DFT results

We ran HSEsol+SOC on the (010) facet of In₂CaBa₂Sb₄ (C2/m) (5.1 Å film) and found that its calculated band gap is 0.31 eV. When the (110) facet of Mn₃CrV₄ (P4/mmm) (4.0 Å film) is calculated with SevenNet-0 (machine-learned potential), the surface energy is 2.83 J/m2. We ran HSE06 hybrid DFT on a neutral vanadium antisite on the Ta site in Ta₂NbV₂C₅ (R3̄m) (40-atom cell, from the pure elements) (remark: doubtful: it includes the strain energy of another functional's geometry) and found that its formation energy is 0.41 eV. When the point defect Te(B) (site 1 of 2) in AlGa₂B₂As₅ (Cm) (1 in 12) is calculated with HSE06 hybrid DFT (remark: doubtful: it includes the strain energy of another functional's geometry), the substitution energy is 2.55 eV.